Calculated properties

BiCuP2Se6(0001) surface (No. 148) | r2SCAN+rVV10 | surface energy per unit area 0.14 J/m2
C15 ScAl2 (Fd-3m), (100) surface | r2SCAN+rVV10 | surface energy per unit area 1.70 J/m2
defect chalcopyrite cadmium gallium telluride(1 0 1) surface | r2SCAN+rVV10 | surface energy per unit area 0.48 J/m2
BeGa2SiN4(1 1 2) surface (No. 82) | r²SCAN (remark: may be polar) | surface energy per unit area 2.67 J/m2
V20GaSi4C7(0 0 1) surface (No. 35) | r²SCAN | surface energy per unit area 2.69 J/m2
Pd20Sb7(10-11) surface (No. 148) | r2SCAN+rVV10 | surface energy per unit area 1.57 J/m2
Nb3Pd(2 1 0) surface (No. 223) | r²SCAN | surface energy per unit area 2.49 J/m2
TiBi (P4/nmm), (001) surface | rev-vdW-DF2 | surface energy per unit area 0.20 J/m2
copper(I) tetracyanoborate(1 1 1) surface (No. 215) | r²SCAN (remark: may be polar) | surface energy per unit area 0.39 J/m2
CaMg4Au2(7 0 1) surface (No. 136) | r²SCAN | surface energy per unit area 0.87 J/m2
Ta4GaB(2 1 1) surface (No. 124) | r²SCAN | surface energy per unit area 2.99 J/m2
Nb2CuSi2 (P4/mbm), (211) surface | r²SCAN | surface energy per unit area 1.76 J/m2
C14 Ti2Ni3Si(10-10) surface | r²SCAN | surface energy per unit area 2.46 J/m2
GaNb3O9(1 0 2) surface (No. 26) | r²SCAN | surface energy per unit area 0.87 J/m2
Hf5MnZn4(0 0 1) surface (No. 123), spin polarization neglected | r²SCAN | surface energy per unit area 1.75 J/m2
CaCu3MnRu3O12(02-21) surface (No. 148) | r²SCAN | surface energy per unit area 1.42 J/m2
A15 Nb3Te(2 1 1) surface | r2SCAN+rVV10 | surface energy per unit area 2.05 J/m2
neodymium sulfoiodide(0001) surface (No. 166) | r2SCAN+rVV10 | surface energy per unit area 0.10 J/m2
NaBa4Al2B8O18Cl3(1 0 0) surface (No. 102) | r²SCAN | surface energy per unit area 0.86 J/m2
langasite-type strontium tantalum gallium silicate(12-31) surface | r²SCAN | surface energy per unit area 1.33 J/m2
Cu6Al5 (Cm), (312) surface | r²SCAN | surface energy per unit area 1.31 J/m2
Ho5Tl4(21-31) surface (No. 193) | GGA-PBEsol (remark: perhaps lowered by a distortion) | surface energy per unit area 1.16 J/m2
Ag2HgSnSe3S (P1), (010) surface | r2SCAN+rVV10 | surface energy per unit area 0.39 J/m2
V3Ga2N(2 1 1) surface (No. 213) | r²SCAN | surface energy per unit area 1.99 J/m2
Zr3TaO(1 0 0) surface (No. 221) | r²SCAN | surface energy per unit area 1.79 J/m2
AgAu3S2(01-12) surface (No. 166) | r²SCAN | surface energy per unit area 0.33 J/m2
Mg3Au6Cd (P21/m), (10-1) surface | r²SCAN | surface energy per unit area 0.88 J/m2
MnBe2Si(11-20) surface (No. 160) | GGA-PBEsol (remark: perhaps lowered by a distortion) | surface energy per unit area 1.62 J/m2
Zn2Ni3SbO8(02-21) surface (No. 12) | r²SCAN | surface energy per unit area 1.47 J/m2
W2Mo (Fmmm), (115) surface | r²SCAN | surface energy per unit area 3.56 J/m2
Ca8Ta11NbO38 (P2), (110) surface | r²SCAN | surface energy per unit area 1.01 J/m2
SmCu6In6(1 1 2) surface (No. 71) | r²SCAN | surface energy per unit area 1.07 J/m2